Calculated properties

compound, space group, functional, bulk modulus [GPa]
PdNi, #12, MEAM (force field), 188
SmRh, #221, PET-OMat-S (machine-learned potential), 98
Mo3PbO8, #71, SevenNet-l3i5 (machine-learned potential), 109
Ta3WMo, #12, SevenNet-0 (machine-learned potential), 242
Ta3Mo4, #139, EAM (force field), 225
CsRb2Au3SbAs, #160, DFT-r2SCAN, 20
Ag7Al3, #25, DFT-PBEsol, 110
VWIrRh5, #38, DFT-PBEsol, 315
GaAlSSe2, Cc, DFT-r2SCAN, 35
BaAg3Sb2, C2/m, PET-OMAD-S (machine-learned potential), 54
Ge3C, #166, MACE-MPA-0 (machine-learned potential), 65
CuZnCdInS4, I-4, PET-OMat-S (machine-learned potential), 63
LuO2, #12, DFT-HSE06, 169
IrPd8, I4/mmm, DFT-PBEsol, 222
MgIr4, #87, DFT-PBEsol, 275
Hf5ZrSn2Ge, #38, SevenNet-0 (machine-learned potential), 110